1. GaSc2B3Sb6 [P3m1], on the lattice of GaAl2B3Sb6: DFT-r2SCAN mean distance to the nearest neighbour 2.376 Å, mean distance from the Sc site to its 4 nearest neighbours 2.707 Å
2. Cr₂PbGeI₂, two-dimensional structure, biaxial strain ε∥ = +1%: DFT-PBE mean distance to the nearest neighbour 2.798 Å, height between the outermost atoms 7.798 Å, shortest distance from I to its first shell of neighbours 2.820 Å, longest distance from I to its first shell of neighbours 2.878 Å
3. NaLuS2 [R-3m], +1.2% shear strain between [1-100] and [11-20]: DFT-PBE mean distance to the nearest neighbour 2.747 Å, shortest distance from S to its first shell of neighbours 2.695 Å, longest distance from S to its first shell of neighbours 2.928 Å
4. orthorhombic molybdenum tin oxide MoSnO₄ [No. 65], shear strain of +1.2% between the [010] and [100] directions: DFT-PBE mean distance to the nearest neighbour 2.041 Å, shortest distance from O to its first shell of neighbours 2.005 Å, longest distance from O to its first shell of neighbours 2.092 Å
5. orthorhombic tungsten hafnium vanadium oxide WHfV₂O₈ [No. 65], constrained to the WTiV₂O₈ lattice: DFT (LDA) mean distance to the nearest neighbour 1.902 Å, mean distance from the Hf site to its 6 nearest neighbours 2.040 Å
6. PbZrSe₂Te, two-dimensional structure: rVV10 mean distance to the nearest neighbour 2.814 Å, height between the outermost atoms 7.927 Å, lattice constant a 4.012 Å, mean distance from the Zr site to its 6 nearest neighbours 2.851 Å
7. InGaSSe, two-dimensional structure, biaxial strain ε∥ = +0.5%: DFT-r2SCAN mean distance to the nearest neighbour 2.455 Å, height between the outermost atoms 5.148 Å, shortest distance from S to its first shell of neighbours 2.360 Å, longest distance from S to its first shell of neighbours 2.564 Å
8. rock-salt ZnO, shear strain of +1.5% between the [110] and [001] directions: DFT-PBE mean distance to the nearest neighbour 2.169 Å, shortest distance from O to its first shell of neighbours 2.169 Å, longest distance from O to its first shell of neighbours 2.169 Å
9. monoclinic SnGe₃SeTe₃ [No. 8], +2% biaxial (001) strain at constant perpendicular cell length: DFT-PBE mean distance to the nearest neighbour 2.839 Å, shortest distance from Te to its first shell of neighbours 2.859 Å, longest distance from Te to its first shell of neighbours 3.303 Å
10. B2 CsCl, +1% biaxial (111) strain at constant perpendicular cell length: DFT-PBEsol mean distance to the nearest neighbour 3.519 Å, shortest distance from Cl to its first shell of neighbours 3.519 Å, longest distance from Cl to its first shell of neighbours 3.550 Å
11. In2GaAs3 [Imm2], on the lattice of In2GaSb3: DFT-PBE mean distance to the nearest neighbour 2.746 Å, mean distance from the As site to its 4 nearest neighbours 2.814 Å
12. cubic vanadium carbide VC [No. 225], constrained to the NbC lattice: DFT-PBE mean distance to the nearest neighbour 2.244 Å, mean distance from the V site to its 6 nearest neighbours 2.244 Å
13. orthorhombic NaBF₄, +1% biaxial (100) strain at constant perpendicular cell length: DFT-PBEsol mean distance to the nearest neighbour 1.561 Å, shortest distance from F to its first shell of neighbours 1.405 Å, longest distance from F to its first shell of neighbours 1.407 Å
14. orthorhombic sodium lithium manganese sulfide NaLiMn₂S₄ [No. 25], +1% biaxial (001) strain at constant perpendicular cell length: DFT-PBE (remark: not the ground state) mean distance to the nearest neighbour 2.470 Å, shortest distance from Na to its first shell of neighbours 2.691 Å, longest distance from Na to its first shell of neighbours 2.875 Å
15. cubic potassium copper oxide KCuO [No. 216], constrained to the KNaO lattice: DFT-PBE mean distance to the nearest neighbour 2.643 Å, mean distance from the Cu site to its 4 nearest neighbours 2.643 Å
16. hexagonal potassium molybdenum sulfide KMo₃S₃ [No. 176], -1.5% biaxial (0001) strain at constant perpendicular cell length: DFT-PBEsol mean distance to the nearest neighbour 2.576 Å, shortest distance from S to its first shell of neighbours 2.455 Å, longest distance from S to its first shell of neighbours 2.562 Å